* a free-standing (-111) film of 6 cation layers cut from monoclinic (P21/c) HfO2, bare, doped with 1 Be for Hf and 1 O vacancy per 44 Å² cell, dopants in the second cation layer: LDA on r2SCAN+rVV10 geometries (remark: the same calculation in r2SCAN+rVV10 missed its lab check; includes a move of the O vacancy to the surface) Be segregation energy relative to the film centre, negative when favourable -0.731 eV per Be